Relaxed structures from a DFT study of Sn on Ga's site at the As core of the Frank partial of vacancy type in GaAs (F-43m)

They can include metastable forms and reference structures, such as a clean host or a free molecule. Learned potentials proposed many of the starting structures, and made any amorphous part.

The defect in the dipole's cell (As308Ga307Sn, charge -1), relaxed in r2SCAN:
616
Lattice="21.3215 -21.2769 -1.8854 20.0624 21.2769 1.9412 0 0 16.0337" pbc="T T T"
Ga 10.267 -3.634 -0.055
Ga 26.309 -11.051 0.034
As 26.302 -8.588 0.038
Ga 28.545 -7.607 0.016
Ga 14.815 -7.392 0.05
As 33.072 -7.431 0.043
Ga 7.86 -6.651 0.037
As 28.511 -5.198 0.027
As 14.843 -4.961 0.047
Ga 24.011 -4.546 0.043
As 7.901 -4.187 0.022
Ga 30.554 -3.872 0.04
Ga 3.347 -2.97 0.023
As 24.098 -2.111 0.038
Ga 29.537 -1.693 0.037
Ga 26.359 -1.222 0.024
As 3.487 -0.486 0.033
As 37.708 -0.348 0.047
As 19.106 -18.34 0.088
Ga 21.496 -17.58 0.089
As 21.594 -15.118 0.071
Ga 23.959 -14.346 0.062
Ga 16.951 -14.102 0.074
As 23.984 -11.88 0.052
As 17.007 -11.638 0.066
Ga 19.354 -10.95 0.062
Ga 12.431 -10.407 0.072
As 19.384 -8.5 0.058
As 12.447 -7.954 0.08
Ga 21.708 -7.757 0.053
Ga 35.276 -6.247 0.058
As 21.71 -5.31 0.05
Ga 17.188 -4.326 0.058
As 35.279 -3.721 0.054
Ga 37.637 -2.844 0.056
As 17.237 -1.907 0.077
Ga 19.552 -1.169 0.062
Ga 12.67 -0.66 0.068
As 12.626 1.655 0.886
Ga 9.602 7.519 1.847
As 7.432 6.145 1.945
As 9.572 10.014 1.89
Ga 11.69 11.357 1.927
Ga 27.503 -14.313 2.03
As 27.5 -11.801 2.041
Ga 29.708 -10.612 2.013
As 29.768 -8.145 2.038
Ga 25.162 -7.771 2.044
As 8.958 -7.576 2.048
As 25.155 -5.318 2.044
Ga 27.411 -4.38 2.031
As 31.887 -4.254 2.047
As 4.487 -3.856 2.029
Ga 6.873 -3.206 2.041
As 27.723 -1.948 2.032
Ga 22.992 -1.249 2.046
As 7.133 -0.713 2.042
As 34.065 -0.296 2.041
Ga 4.798 0.301 2.016
Ga 38.95 0.458 2.049
Ga 31.872 0.998 2.03
As 22.984 1.178 2.041
Ga 25.291 1.954 2.032
As 4.967 2.8 2.006
As 32.156 3.479 2.02
Ga 7.387 3.561 1.999
Ga 34.54 4.035 2.022
As 25.296 4.361 2.023
As 18.516 4.529 2.038
Ga 27.641 4.926 2.02
Ga 20.807 5.302 2.024
As 34.654 6.52 2.01
As 27.723 7.358 2.005
As 14.064 7.696 1.973
As 20.839 7.741 1.998
Ga 30.102 7.861 2.006
Ga 23.153 8.476 1.999
Ga 16.311 8.593 1.987
As 30.125 10.316 1.996
As 23.183 10.918 1.984
As 16.306 11.04 1.965
Ga 25.523 11.595 1.988
Ga 18.608 11.868 1.972
As 25.557 14.04 1.974
As 18.635 14.326 1.959
Ga 20.972 15.101 1.966
As 21.039 17.561 1.956
As 22.678 -18.407 2.099
Ga 17.938 -17.488 2.091
As 25.143 -15.152 2.066
As 18.069 -15.011 2.078
Ga 20.433 -14.278 2.075
As 20.488 -11.814 2.066
As 13.55 -11.338 2.066
Ga 22.828 -11.049 2.057
Ga 15.904 -10.72 2.068
As 22.85 -8.59 2.054
As 15.927 -8.271 2.064
Ga 18.273 -7.623 2.062
Ga 11.308 -6.971 2.054
Ga 31.894 -6.765 2.05
As 18.295 -5.186 2.061
As 11.32 -4.49 2.051
Ga 20.609 -4.454 2.055
Ga 13.731 -4.125 2.057
Ga 34.054 -2.923 2.052
As 20.685 -2.017 2.054
As 13.699 -1.731 2.06
Ga 16.073 -1.068 2.064
As 16.237 1.327 2.067
Ga 18.508 2.1 2.053
Ga 13.886 5.296 2.191
As 11.447 4.964 2.634
As 12.717 1.539 3.386
As 10.856 7.064 3.882
As 19.967 20.879 3.944
Ga 26.297 -11.05 4.048
As 12.45 -7.943 4.036
Ga 28.524 -7.575 4.039
As 28.498 -5.176 4.044
Ga 30.551 -3.866 4.05
Ga 3.347 -2.965 4.025
As 17.242 -1.904 4.048
Ga 29.534 -1.689 4.019
Ga 19.555 -1.166 4.046
Ga 26.364 -1.227 4.048
As 3.491 -0.481 3.998
Ga 1.157 0.398 3.993
As 30.532 0.506 4.039
Ga 35.358 0.524 4.036
As 26.393 1.153 4.046
Ga 21.855 2.019 4.044
Ga 15.034 2.137 4.003
As 8.575 2.61 4.033
As 35.617 3.054 4.03
Ga 3.752 3.647 3.988
As 28.734 4.119 4.042
As 21.905 4.453 4.034
Ga 31.121 4.48 4.036
Ga 24.212 5.191 4.042
Ga 17.423 5.354 4.05
As 31.212 6.936 4.015
Ga 33.576 7.48 4.017
As 24.269 7.62 4.003
As 17.437 7.788 3.999
Ga 26.608 8.272 3.988
Ga 12.902 8.386 3.969
Ga 19.73 8.586 4.005
As 26.641 10.704 3.985
As 12.905 10.801 3.955
As 19.746 11.034 3.982
Ga 29.015 11.243 3.996
Ga 15.143 11.815 3.967
Ga 22.07 11.791 3.986
As 22.113 14.245 3.973
As 15.156 14.285 3.955
Ga 24.464 14.953 3.98
Ga 17.471 15.146 3.961
As 17.504 17.612 3.95
Ga 19.871 18.404 3.955
As 19.105 -18.34 4.099
Ga 21.493 -17.582 4.102
As 21.591 -15.119 4.082
Ga 23.954 -14.346 4.072
Ga 16.949 -14.107 4.079
As 23.976 -11.88 4.064
As 17.007 -11.643 4.07
Ga 19.355 -10.951 4.069
Ga 12.438 -10.396 4.055
As 26.295 -8.586 4.051
As 19.386 -8.501 4.065
Ga 21.71 -7.758 4.059
Ga 14.817 -7.381 4.074
As 33.067 -7.424 4.067
Ga 7.86 -6.652 4.057
Ga 35.273 -6.243 4.07
As 21.714 -5.312 4.058
As 14.842 -4.948 4.078
Ga 24.016 -4.549 4.051
Ga 17.189 -4.324 4.064
As 7.901 -4.186 4.061
As 35.277 -3.718 4.058
Ga 37.636 -2.842 4.065
As 24.101 -2.113 4.053
Ga 12.691 -0.77 4.101
As 37.707 -0.346 4.052
Ga 8.247 0.113 4.134
As 19.556 1.265 4.078
As 15.163 4.526 4.088
Ga 10.268 -3.652 4.157
Ga 11.044 3.213 4.244
As 10.345 -1.234 4.794
Ga 28.608 1.829 4.8
As 7.366 6.17 5.927
Ga 9.53 7.472 5.884
As 9.567 9.986 5.897
Ga 29.696 -10.604 6.009
As 29.767 -8.136 6.041
As 4.468 -3.855 6.035
As 34.125 -0.323 6.05
Ga 4.667 0.34 6.02
Ga 31.931 0.878 6.04
As 22.938 1.167 6.047
Ga 25.216 1.914 6.039
As 4.957 2.823 5.992
As 32.151 3.416 6.029
Ga 7.388 3.611 6.001
Ga 34.524 4.025 6.033
As 25.338 4.343 6.027
Ga 27.667 5.061 6.024
Ga 20.806 5.292 6.044
As 34.652 6.512 6.023
As 27.71 7.457 6.012
As 14.013 7.557 5.963
As 20.858 7.735 6.004
Ga 30.106 7.881 6.013
Ga 16.262 8.53 6.001
Ga 23.168 8.479 6.006
As 30.134 10.332 6.003
As 23.188 10.92 5.992
As 16.289 10.995 5.972
Ga 11.679 11.362 5.956
Ga 25.531 11.579 5.996
Ga 18.594 11.849 5.983
As 25.561 14.03 5.987
As 18.628 14.313 5.968
Ga 20.968 15.096 5.974
As 21.038 17.558 5.961
As 22.687 -18.406 6.109
Ga 17.932 -17.486 6.098
As 25.138 -15.15 6.083
As 18.066 -15.008 6.087
Ga 20.43 -14.276 6.084
Ga 27.497 -14.312 6.064
As 20.486 -11.812 6.076
As 27.493 -11.8 6.056
As 13.541 -11.318 6.072
Ga 22.824 -11.046 6.069
Ga 15.903 -10.735 6.074
As 22.848 -8.586 6.065
As 15.93 -8.292 6.067
Ga 25.16 -7.768 6.058
As 8.976 -7.586 6.057
Ga 18.272 -7.628 6.069
Ga 11.359 -7.098 6.067
Ga 31.885 -6.744 6.062
As 25.154 -5.314 6.057
As 18.291 -5.192 6.067
As 11.41 -4.672 6.067
Ga 20.605 -4.461 6.061
Ga 27.409 -4.373 6.054
As 31.882 -4.234 6.061
Ga 13.746 -4.021 6.076
Ga 6.836 -3.172 6.054
Ga 34.067 -2.932 6.062
As 20.657 -2.026 6.06
As 27.742 -1.943 6.051
As 13.858 -1.58 6.092
Ga 22.968 -1.26 6.053
Ga 16.204 -1.031 6.07
As 6.924 -0.642 6.069
Ga 38.956 0.457 6.058
As 16.059 1.371 6.101
Ga 18.388 2.113 6.066
As 18.508 4.539 6.069
Ga 13.895 5.105 6.074
As 12.115 3.454 6.394
As 10.38 -1.199 7.32
Ga 28.608 1.832 7.273
Ga 8.333 0.213 7.946
As 10.697 6.915 7.889
As 7.913 -4.181 8.037
Ga 10.275 -3.624 7.968
Ga 3.351 -2.959 8.039
Ga 26.358 -1.22 8.042
As 3.492 -0.474 8.047
Ga 1.157 0.398 8.028
As 30.531 0.508 8.039
As 26.393 1.159 8.035
As 19.562 1.259 8.045
As 8.592 2.828 8.028
As 35.614 3.051 8.037
Ga 3.767 3.65 7.995
As 28.731 4.126 8.013
As 21.925 4.449 8.039
Ga 31.121 4.481 8.018
Ga 24.226 5.19 8.016
As 31.212 6.937 8.016
Ga 33.573 7.494 8.021
As 24.27 7.62 8.015
As 17.458 7.786 7.996
Ga 12.839 8.226 7.953
Ga 26.609 8.269 8.034
Ga 19.748 8.585 8.001
As 12.877 10.688 7.952
As 26.64 10.701 8.011
As 19.752 11.034 7.987
Ga 29.012 11.239 8.008
Ga 15.114 11.769 7.968
Ga 22.075 11.792 7.993
As 22.112 14.246 7.981
As 15.142 14.256 7.96
Ga 24.461 14.954 7.984
Ga 17.462 15.133 7.968
As 17.501 17.605 7.957
Ga 19.874 18.403 7.963
As 19.988 20.881 7.952
As 19.099 -18.341 8.103
Ga 21.484 -17.579 8.102
As 21.588 -15.116 8.091
Ga 23.95 -14.34 8.087
Ga 16.952 -14.102 8.092
As 23.975 -11.876 8.075
As 17.008 -11.638 8.083
Ga 26.297 -11.047 8.065
Ga 19.355 -10.949 8.08
Ga 12.432 -10.408 8.089
As 26.295 -8.584 8.063
As 19.384 -8.498 8.075
As 12.449 -7.955 8.097
Ga 21.708 -7.756 8.07
Ga 28.531 -7.59 8.056
Ga 14.818 -7.396 8.064
As 33.069 -7.436 8.062
Ga 7.865 -6.649 8.053
Ga 35.273 -6.252 8.077
As 21.71 -5.31 8.068
As 28.503 -5.185 8.059
As 14.848 -4.967 8.057
Ga 24.011 -4.546 8.061
Ga 17.191 -4.326 8.073
Ga 30.549 -3.865 8.069
As 35.277 -3.725 8.071
Ga 37.634 -2.847 8.073
As 24.097 -2.11 8.057
As 17.24 -1.907 8.093
Ga 29.533 -1.686 8.06
Ga 19.554 -1.171 8.077
Ga 12.716 -0.627 8.059
As 37.704 -0.35 8.063
Ga 35.357 0.522 8.062
Ga 21.859 2.015 8.053
Ga 10.725 4.413 8.136
As 15.116 4.527 8.11
Ga 17.389 5.354 8.08
Ga 14.971 2.119 8.198
As 12.618 1.701 8.773
Ga 9.486 7.579 9.861
As 9.534 10.043 9.919
Ga 11.684 11.35 9.945
As 4.501 -3.843 10.041
Ga 6.89 -3.177 10.037
As 7.167 -0.666 10.018
Ga 4.807 0.311 10.026
Ga 31.872 0.999 10.048
As 4.96 2.812 10.014
As 32.155 3.48 10.038
Ga 7.369 3.601 10.014
Ga 34.54 4.035 10.039
As 25.295 4.361 10.044
Ga 27.641 4.925 10.039
Ga 20.83 5.303 10.042
As 7.37 6.18 9.968
As 34.655 6.52 10.027
As 27.724 7.357 10.023
As 14.097 7.669 9.954
As 20.851 7.742 10.016
Ga 30.103 7.858 10.023
Ga 23.162 8.479 10.017
Ga 16.341 8.59 9.99
As 30.127 10.312 10.012
As 23.189 10.922 10.001
As 16.31 11.033 9.976
Ga 25.528 11.6 10.004
Ga 18.613 11.868 9.987
As 25.563 14.046 9.991
As 18.637 14.325 9.975
Ga 20.976 15.104 9.983
As 21.042 17.564 9.972
As 22.664 -18.41 10.107
Ga 17.937 -17.489 10.109
As 25.135 -15.153 10.091
As 18.067 -15.011 10.097
Ga 20.431 -14.278 10.097
Ga 27.493 -14.309 10.082
As 20.485 -11.814 10.086
As 27.491 -11.799 10.074
As 13.551 -11.338 10.082
Ga 22.824 -11.048 10.081
Ga 15.904 -10.719 10.085
Ga 29.703 -10.623 10.067
As 22.845 -8.588 10.075
As 15.926 -8.269 10.082
As 29.767 -8.154 10.067
Ga 25.156 -7.769 10.068
As 8.961 -7.582 10.06
Ga 18.272 -7.621 10.08
Ga 11.309 -6.971 10.07
Ga 31.893 -6.772 10.071
As 25.15 -5.315 10.066
As 18.293 -5.184 10.08
As 11.325 -4.49 10.069
Ga 20.607 -4.453 10.074
Ga 27.403 -4.37 10.06
As 31.888 -4.26 10.067
Ga 13.736 -4.128 10.064
Ga 34.053 -2.925 10.069
As 20.681 -2.016 10.074
As 27.717 -1.94 10.058
As 13.704 -1.739 10.06
Ga 22.988 -1.249 10.065
Ga 16.074 -1.069 10.082
As 34.064 -0.297 10.058
Ga 38.945 0.457 10.063
As 22.983 1.179 10.06
As 16.247 1.323 10.096
Ga 25.29 1.955 10.05
Ga 18.515 2.093 10.071
As 18.547 4.523 10.054
Ga 14.008 5.272 10.138
As 11.579 4.763 10.521
As 12.742 1.461 11.272
As 10.86 6.872 11.726
Ga 12.901 8.286 11.939
Ga 3.344 -2.97 12.035
Ga 29.534 -1.69 12.035
As 3.481 -0.487 11.997
Ga 1.149 0.394 12.001
Ga 14.997 2.129 12.02
As 8.543 2.587 12.027
As 35.616 3.052 12.048
Ga 3.73 3.645 11.996
As 31.212 6.936 12.033
Ga 33.577 7.48 12.034
As 24.269 7.62 12.023
As 17.444 7.784 12.012
Ga 26.609 8.271 12.006
Ga 19.736 8.587 12.019
As 12.891 10.723 11.952
As 26.642 10.703 12.002
As 19.75 11.036 11.997
Ga 29.017 11.239 12.011
Ga 15.13 11.777 11.978
Ga 22.074 11.795 12.002
As 15.147 14.256 11.967
As 22.119 14.251 11.989
Ga 24.472 14.962 11.996
Ga 17.464 15.131 11.977
As 17.498 17.601 11.965
Ga 19.865 18.398 11.97
As 19.959 20.875 11.956
As 19.106 -18.342 12.116
Ga 21.495 -17.584 12.119
As 21.593 -15.121 12.103
Ga 23.957 -14.35 12.1
Ga 16.948 -14.107 12.098
As 23.975 -11.882 12.086
As 17.005 -11.642 12.088
Ga 26.296 -11.051 12.078
Ga 19.352 -10.951 12.089
Ga 12.438 -10.397 12.071
As 26.292 -8.586 12.073
As 19.383 -8.5 12.083
As 12.45 -7.944 12.051
Ga 21.706 -7.757 12.079
Ga 28.521 -7.578 12.061
As 33.076 -7.456 12.07
Ga 14.816 -7.377 12.092
Ga 7.859 -6.658 12.063
Ga 35.275 -6.256 12.081
As 21.709 -5.311 12.077
As 28.498 -5.178 12.064
As 14.839 -4.943 12.095
Ga 24.01 -4.546 12.071
Ga 17.186 -4.321 12.085
As 7.901 -4.194 12.056
Ga 30.551 -3.868 12.067
As 35.278 -3.728 12.07
Ga 37.635 -2.846 12.08
As 24.096 -2.111 12.072
As 17.234 -1.901 12.074
Ga 19.549 -1.164 12.069
Ga 26.357 -1.224 12.069
Ga 12.697 -0.791 12.113
As 37.706 -0.349 12.068
Ga 8.237 0.084 12.143
As 30.533 0.504 12.056
Ga 35.357 0.521 12.053
As 26.391 1.156 12.066
As 19.555 1.266 12.102
Ga 21.853 2.019 12.065
Ga 11.026 3.034 12.128
As 28.734 4.118 12.061
As 15.182 4.522 12.099
As 21.904 4.453 12.062
Ga 31.121 4.479 12.055
Ga 24.211 5.191 12.065
Ga 17.441 5.349 12.051
Ga 10.266 -3.657 12.175
As 10.342 -1.24 12.816
Ga 28.609 1.828 12.818
As 7.393 6.116 13.946
Ga 9.639 7.298 13.917
As 9.619 9.865 13.877
Ga 29.745 -10.671 14.002
As 29.782 -8.186 14.034
As 4.447 -3.878 14.048
Ga 6.813 -3.225 14.048
As 6.872 -0.719 14.031
Ga 4.642 0.314 14.026
As 4.921 2.799 13.987
As 32.152 3.415 14.047
Ga 7.335 3.558 13.991
As 25.337 4.343 14.049
Ga 27.667 5.06 14.043
As 34.651 6.511 14.041
As 27.71 7.456 14.03
As 13.995 7.557 13.977
As 20.848 7.733 14.024
Ga 30.106 7.88 14.031
Ga 16.25 8.522 14.005
Ga 23.16 8.476 14.025
As 30.133 10.331 14.021
As 23.184 10.917 14.009
As 16.286 10.988 13.987
Ga 11.691 11.319 13.96
Ga 25.529 11.576 14.012
Ga 18.59 11.844 13.997
As 25.559 14.027 14.002
As 18.625 14.308 13.984
Ga 20.965 15.092 13.988
As 21.034 17.554 13.975
As 22.693 -18.409 14.126
Ga 17.936 -17.488 14.116
As 25.164 -15.159 14.1
As 18.066 -15.009 14.104
Ga 20.429 -14.278 14.103
Ga 27.539 -14.337 14.09
As 20.485 -11.814 14.093
As 27.516 -11.82 14.066
As 13.539 -11.318 14.09
Ga 22.823 -11.047 14.088
Ga 15.901 -10.732 14.092
As 22.846 -8.587 14.082
As 15.927 -8.289 14.086
Ga 25.157 -7.766 14.075
As 8.971 -7.585 14.072
Ga 18.269 -7.627 14.088
Ga 11.357 -7.103 14.083
Ga 31.893 -6.77 14.065
As 25.153 -5.313 14.074
As 18.288 -5.192 14.086
As 11.407 -4.679 14.083
Ga 20.601 -4.459 14.081
Ga 27.408 -4.371 14.069
As 31.888 -4.254 14.069
Ga 13.741 -4.02 14.097
Ga 34.069 -2.941 14.075
As 20.653 -2.025 14.08
As 27.74 -1.942 14.066
As 13.843 -1.576 14.126
Ga 22.964 -1.259 14.073
Ga 16.192 -1.023 14.097
As 34.125 -0.328 14.066
Ga 38.957 0.455 14.073
Ga 31.932 0.876 14.057
As 22.937 1.168 14.067
As 16.038 1.381 14.125
Ga 25.215 1.916 14.059
Ga 18.373 2.113 14.086
As 12.319 3.229 14.115
Ga 34.525 4.024 14.05
As 18.482 4.541 14.098
Ga 13.887 5.105 14.073
Ga 20.787 5.291 14.068
As 10.336 -1.21 15.34
Ga 28.61 1.83 15.29
As 10.85 6.781 15.926
Ga 8.188 0.076 15.951
Ga 1.158 0.396 16.045
As 8.4 2.578 15.993
Ga 3.776 3.64 16.016
As 28.733 4.124 16.03
Ga 31.122 4.481 16.035
Ga 24.217 5.19 16.034
As 31.211 6.938 16.034
Ga 33.572 7.495 16.038
As 24.266 7.619 16.033
As 17.426 7.786 16.019
Ga 12.826 8.252 15.98
Ga 19.724 8.578 16.018
As 12.894 10.705 15.969
As 26.637 10.7 16.028
As 19.741 11.026 16.004
Ga 29.009 11.24 16.024
Ga 15.121 11.779 15.985
Ga 22.064 11.781 16.009
As 22.1 14.234 15.997
As 15.148 14.262 15.976
Ga 24.447 14.936 16
Ga 17.465 15.136 15.984
As 17.503 17.607 15.973
Ga 19.875 18.403 15.979
As 19.989 20.88 15.968
As 30.531 0.504 16.056
Ga 35.358 0.52 16.078
As 26.395 1.158 16.052
As 19.555 1.262 16.062
Ga 21.854 2.016 16.071
As 35.617 3.049 16.054
As 21.914 4.45 16.059
Ga 17.33 5.355 16.104
Ga 26.606 8.268 16.05
Ga 14.953 2.158 16.218
Sn 10.852 3.857 16.195
As 15.029 4.565 16.169
